According to GGA-PBEsol, Cs-site Rb (site 1 of 2) in Cs₃O₄Re (space group I4̄2m) (1 in 12) has a ΔE_sub of 0.14 eV.
At the SG4 level, In-site Ge (4-fold site) in In₃La₂MgZn₄ (space group C222) (1 in 9) (remark: doubtful: it includes the strain energy of another functional's geometry) shows a ΔE_sub of -0.12 eV.